Simulation summary

- gaseous TaF2⁺, triplet, cation of: tantalum difluoride: ωB97X-D3(BJ) Ta-F distance (center to ligand) 1.809 Å, F-Ta-F angle 125 degrees
- silyl-transfer reaction TaF₅ + SiH₂Cl₂ → Ta(SiHCl₂)F₄ + HF in the gas phase: ωB97X-D3(BJ) Ta-F distance (reacting bond in the first reactant) 1.85 Å, Ta-F Mayer bond order (reacting bond in the first reactant) 1.07, Hirshfeld charge on the Ta in the first reactant 1.04 e, H-Si distance (reacting bond in the second reactant) 1.47 Å, H-Si Mayer bond order (reacting bond in the second reactant) 0.94
- vapor-phase conversion of TaF₅ and BCl₃ into TaClF₄ and BCl₂F by exchange of ligands: ωB97X-D3(BJ) Ta-F distance (reacting bond in the first reactant) 1.85 Å, Ta-F Mayer bond order (reacting bond in the first reactant) 1.07, Hirshfeld charge on the Ta in the first reactant 1.04 e, B-Cl distance (reacting bond in the second reactant) 1.74 Å, B-Cl Mayer bond order (reacting bond in the second reactant) 1.33, Hirshfeld charge on the B in the second reactant 0.16 e
- gaseous TaFCl4, name: tetrachlorofluorotantalum: ωB97X-D3(BJ) Ta-F distance 1.875 Å, shortest Ta-Cl distance (center to ligand) 2.268 Å, longest Ta-Cl distance (center to ligand) 2.312 Å, smallest Cl-Ta-Cl angle 91 degrees, largest Cl-Ta-Cl angle 120 degrees, smallest Cl-Ta-F angle 89 degrees
- reaction TaF₅(g) + SiH₃N(CH₃)₂(g) → Ta(N(CH₃)₂)F₄(g) + SiH₃F(g) (ligand exchange): ωB97X-D3(BJ) Ta-F distance (reacting bond in the first reactant) 1.85 Å, Ta-F Mayer bond order (reacting bond in the first reactant) 1.07, Hirshfeld charge on the Ta in the first reactant 1.04 e, Si-N distance (reacting bond in the second reactant) 1.72 Å, Si-N Mayer bond order (reacting bond in the second reactant) 1.11, Hirshfeld charge on the Si in the second reactant 0.34 e
- product complex of the vapor-phase ligand redistribution TaF₅ + SiH₂I₂ → TaF₄I + SiH₂FI, singlet: ωB97X-D3(BJ) Ta-F distance (bond that the reaction breaks) 2.29 Å, Ta-F Mayer bond order (bond that the reaction breaks) 0.22, Si-I distance (bond that the reaction breaks) 3.54 Å, Si-I Mayer bond order (bond that the reaction breaks) 0.06, Ta-I distance (bond that the reaction forms) 2.71 Å, Ta-I Mayer bond order (bond that the reaction forms) 1.01
- the gas-phase ligand exchange TaF5 + Zn(C2H5)2 → Ta(C2H5)F4 + Zn(C2H5)F: ωB97X-D3(BJ) Ta-F distance (reacting bond in the first reactant) 1.85 Å, Ta-F Mayer bond order (reacting bond in the first reactant) 1.07, Hirshfeld charge on the Ta in the first reactant 1.04 e, Zn-C distance (reacting bond in the second reactant) 1.96 Å, Zn-C Mayer bond order (reacting bond in the second reactant) 0.97, Hirshfeld charge on the Zn in the second reactant 0.48 e
- vapor-phase conversion of TaF₅ and AlCl₃ into TaClF₄ and AlCl₂F by exchange of ligands: ωB97X-D3(BJ) Ta-F distance (reacting bond in the first reactant) 1.85 Å, Ta-F Mayer bond order (reacting bond in the first reactant) 1.07, Hirshfeld charge on the Ta in the first reactant 1.04 e, Al-Cl distance (reacting bond in the second reactant) 2.07 Å, Al-Cl Mayer bond order (reacting bond in the second reactant) 1.27, Hirshfeld charge on the Al in the second reactant 0.54 e
- vapor-phase conversion of TaF₅ and SiH₂Cl₂ into TaHF₄ and SiHCl₂F by exchange of ligands: ωB97X-D3(BJ) Ta-F distance (reacting bond in the first reactant) 1.85 Å, Ta-F Mayer bond order (reacting bond in the first reactant) 1.07, Hirshfeld charge on the Ta in the first reactant 1.04 e, Si-H distance (reacting bond in the second reactant) 1.47 Å, Si-H Mayer bond order (reacting bond in the second reactant) 0.94, Hirshfeld charge on the Si in the second reactant 0.35 e
- gaseous TaFCl2⁺, doublet, cation of: dichlorofluorotantalum: ωB97X-D3(BJ) Ta-F distance 1.815 Å, Ta-Cl distance (center to ligand) 2.200 Å, Cl-Ta-Cl angle 119 degrees, Cl-Ta-F angle 121 degrees
- the product complex of the gas-phase ligand exchange TaF5 + AlH3 → TaHF4 + AlH2F, singlet: ωB97X-D3(BJ) Ta-F distance (bond that the reaction breaks) 2.11 Å, Ta-F Mayer bond order (bond that the reaction breaks) 0.45, Al-H distance (bond that the reaction breaks) 4.07 Å, Al-H Mayer bond order (bond that the reaction breaks) 0.00, Ta-H distance (bond that the reaction forms) 1.75 Å, Ta-H Mayer bond order (bond that the reaction forms) 0.99
- gaseous TaF3: PBE0-D3(BJ) Ta-F distance (centre to ligand) 1.828 Å, intrinsic atomic orbital charge on the central Ta 1.30 e, Bader charge on the central Ta 2.03 e